First-principles data

Task: estimate the HSE result for tetragonal ordered CuIn0.5Ga0.5S2 (space group #82) (uniaxial strain ε = -1.5% along [110]) (remark: without LO-TO splitting).
Answer: highest zone-center phonon 348 cm⁻¹

Q: What does GGA-PBEsol give for Sc2CuAgSe4 (space group Cm) (at 6 GPa) (remark: without LO-TO splitting)?
A: The highest zone-center phonon is 293 cm⁻¹.

Q: What does CHGNet 0.3.0 (machine-learned potential) give for tetragonal NbVO5 (space group #129) (remark: without LO-TO splitting)?
A: The highest zone-center phonon is 953 cm⁻¹.

Task: estimate the PET-OMat-S (machine-learned potential) result for orthorhombic Ba2Au2SnSbGe4 (space group #38) (remark: without LO-TO splitting).
Answer: highest zone-center phonon 171 cm⁻¹

Task: estimate the HSE06+D3(BJ) result for hexagonal germanium disulfide (space group #186) (remark: without LO-TO splitting).
Answer: highest zone-center phonon 436 cm⁻¹

Q: What does rVV10 give for trigonal Zr2SnS2Se4 (space group #156) (remark: without LO-TO splitting)?
A: The highest zone-center phonon is 303 cm⁻¹.

Task: estimate the DFT-LDA result for cubic YRhTe (space group #216) (remark: without LO-TO splitting).
Answer: highest zone-center phonon 195 cm⁻¹

Task: estimate the PET-OMat-S (machine-learned potential) result for orthorhombic VWIrCu (space group #47) (remark: without LO-TO splitting).
Answer: highest zone-center phonon 264 cm⁻¹

Task: estimate the PET-OMat-S (machine-learned potential) result for orthorhombic WRu3N4 (space group #35) (remark: without LO-TO splitting).
Answer: highest zone-center phonon 658 cm⁻¹

Task: estimate the rev-vdW-DF2 result for rock-salt InSe (space group Fm-3m) (remark: without LO-TO splitting).
Answer: highest zone-center phonon 96 cm⁻¹
Experimentally, InSe (γ (3R), R3m) has a highest zone-centre phonon of 225 cm⁻¹ (single crystal, A1 nonpolar mode, Raman scattering).

Task: estimate the DFT-LDA result for rhombohedral CsLi2As (space group #166) (remark: without LO-TO splitting).
Answer: highest zone-center phonon 444 cm⁻¹

Task: estimate the HSE result for SrMg2H6 (space group P4/mmm) (at 12 GPa) (remark: without LO-TO splitting).
Answer: highest zone-center phonon 2247 cm⁻¹

Task: estimate the r²SCAN result for orthorhombic strontium orthostannate (space group #64) (remark: without LO-TO splitting).
Answer: highest zone-center phonon 766 cm⁻¹

Task: estimate the r2SCAN+D4 result for BeHgZnS3 (space group Imm2) (+1.5% biaxial strain in the (100) plane, other dimensions held) (remark: without LO-TO splitting).
Answer: highest zone-center phonon 532 cm⁻¹

Task: estimate the AM05 result for NiAs-type magnesium telluride (+1.5% biaxial strain parallel to (11-20)) (remark: without LO-TO splitting).
Answer: highest zone-center phonon 297 cm⁻¹

Task: estimate the r²SCAN result for tetragonal CsLiSe (space group #131) (remark: without LO-TO splitting).
Answer: highest zone-center phonon 190 cm⁻¹

Task: estimate the PET-OMAD-S (machine-learned potential) result for rhombohedral ordered Cd0.4Zn0.6S0.4Se0.6 (space group #160) (biaxially strained by +2% in the (11-20) plane, cell otherwise fixed) (remark: without LO-TO splitting).
Answer: highest zone-center phonon 303 cm⁻¹

Q: What does r²SCAN give for cubic BaFeO3 (+1.2% biaxial strain parallel to (111)) (remark: without LO-TO splitting)?
A: The highest zone-center phonon is 441 cm⁻¹.

Task: estimate the HSE result for Ba3PtAu2Sb3 (space group R32) (on the lattice of Ba3PtAu2As3) (remark: without LO-TO splitting).
Answer: highest zone-center phonon 231 cm⁻¹

Task: estimate the HSE result for rhombohedral PbCd5S6 (space group #146) (remark: without LO-TO splitting).
Answer: highest zone-center phonon 306 cm⁻¹

Q: What does HSE give for orthorhombic ordered Ga2.5Al0.5N2Sb (space group #25) (remark: without LO-TO splitting)?
A: The highest zone-center phonon is 706 cm⁻¹.

Q: What does HSE12s give for tetragonal Tl2SrSnTe4 (space group #121) (remark: without LO-TO splitting)?
A: The highest zone-center phonon is 182 cm⁻¹.

Task: estimate the r²SCAN result for Sc3MgGa2 (space group P4/mmm) (remark: without LO-TO splitting).
Answer: highest zone-center phonon 273 cm⁻¹

Task: estimate the r²SCAN result for Cu2ZnGeSe4 (space group I-4) (remark: without LO-TO splitting).
Answer: highest zone-center phonon 256 cm⁻¹